[rev-vdW-DF2] surface reaction NH2NH_ads → NHNH_ads + H_ads on Ru(0001) with 11.8 × 10¹⁴ cm⁻² of preadsorbed O, simulation cell of 1.02 nm² in the surface plane: nitrogen-hydrogen distance in the activated complex (bond being broken) = 1.58 Å, TS imaginary mode frequency with a frozen slab (absolute value) = 731 cm⁻¹, total net Bader charge of the adsorbed species in the TS geometry = -0.24 e, ZPVE correction to the forward barrier height = -0.23 eV
[r2SCAN] zinc-blende GeSi (F-43m), Ta on Si's site, ordered model, charge +1, Ta relaxed off the site, like an interstitial beside a vacancy: on-site spring constant k_min of tantalum in the most compliant direction = 12.1 eV/Å², intermediate principal on-site spring constant k_mid of tantalum = 15.6 eV/Å², Ta self-force constant along the stiffest principal axis = 17.4 eV/Å²